Computed values

Compound, Case, Theory, Force pulling the Ge back (at 80.44 fs) [eV/Å], Force pulling the Ge back (at 98.04 fs) [eV/Å], Force pulling the Ge back (at 117.84 fs) [eV/Å], Force pulling the Ge back (at 144.24 fs) [eV/Å], Force pulling the Ge back (at 177.24 fs) [eV/Å]
Ge(111) with one chemisorbed hydrogen atom on every atop site, "recoil ejection of Ge from the surface, Ge launched straight out along the surface normal, E_recoil = 11.12 eV, 4×Ge-Ge bonds, 2.34 Å under the highest atom, A = 1.25 nm², T = 0 K, one run", r2SCAN molecular dynamics, 2.89, 2.17, 1.33, 0.83, 0.46